r2SCAN and r2SCAN+rVV10 gives Ag4TiTe4 [I-42m, #121] a static k value of 10.7. r2SCAN+rVV10 and r2SCAN gives ordered W0.75Mo0.25SeS [P-6m2, #187] a frequency of the strongest Raman-active phonon of 346 cm^-1, an area percentage of the strongest Raman peak of 32, a Raman efficiency dS/dΩ of the most intense line of 1600 ×10⁻⁹ per cm per sr, a differential Raman cross section per unit volume summed over all lines of 5000 ×10⁻⁹ per cm per sr and a ⟨ε∞⟩ of 11.57. DFT (r2SCAN) gives Cu2MoO4 [Fd-3m] a static k value of 15.0. r2SCAN+rVV10 and r2SCAN predicts that InSiS3 [P-31m] has an average energy of the polar longitudinal-optic modes of 32 meV. PBEsol with spin–orbit coupling gives BaMg2Au2 [I4/mmm, #139] an intraband plasma frequency Ωp of 4.4 eV, a ⟨v_F²⟩^(1/2) of 0.61 ×10⁶ m/s, a N_↑(EF) + N_↓(EF) of 0.49 per eV per atom, a total e–ph coupling constant of 0.31, a transport electron-phonon coupling constant of 0.31 and a λtr-weighted median phonon energy of 8.3 meV. DFT (r2SCAN) gives SrSbF7 [P-1] (at 300 K) an a-axis lattice thermal conductivity of 1.2 W/(m K), a κph ∥ b of 0.81 W/(m K) and a κ_lat (c axis) of 0.89 W/(m K). r2SCAN+U gives MnGa2WO8 [Cmmm] (at 300 K) a lattice thermal conductivity of 8.0 W/(m K), an isotopically pure lattice thermal conductivity of 8.0 W/(m K), a lattice thermal conductivity κL for 100 nm grains of 5.8 W/(m K), a phonon thermal diffusivity of 2.7 mm²/s, a heat capacity at constant volume (Cv) of 2.96 MJ/(m³ K) and an anharmonic phonon line width in % of frequency (heat-capacity-weighted average) of 2.7. DFT (r2SCAN) predicts that CdIn2S4 [Fd-3m, #227] has a high-frequency edge of the phonon DOS of 358 cm^-1, a ⟨ωph⟩ of 187 cm^-1, a Debye temperature from the mean phonon frequency of 358 K, a widest gap in the phonon density of states of 20 cm^-1, a zero-point energy correction of 34.7 meV per atom and a heat capacity per unit mass at constant volume and 298 K of 0.342 J g⁻¹ K⁻¹. Experimentally, it has a Debye temperature of 480 K (200 K, calorimetric, effective value from heat capacity at this temperature). HSE06 with spin–orbit coupling gives BiCuO2 [P21/m] a 900 K conductivity-to-relaxation-time ratio (undoped) of 0.00020 ×10¹⁸ per Ω m s. r2SCAN+rVV10 predicts that ordered Hg0.25Cd0.75Te [I-42m, #121] has a wavenumber shift per unit pressure of the highest-lying mode of 7.0 cm-1/GPa, a Gruneisen parameter of the highest phonon mode of 1.90, a γ_min for phonon modes with ω ≥ 50 cm-1 of 1.4 and a bulk modulus of elasticity of 43 GPa. DFT (r2SCAN) gives Ca3MgS4 [P4/mmm, #123] a root-mean-square displacement of Ca along one axis at 298 K of 0.087 Å, a root-mean-square displacement of Mg along one axis at 298 K of 0.168 Å and a root-mean-square displacement of S along one axis at 298 K of 0.096 Å. DFT (r2SCAN) gives Rb2S5 [P212121] (remark: signs depend on the cell's orientation) a nonlinear optical coefficient d14 of -2.10 pm/V.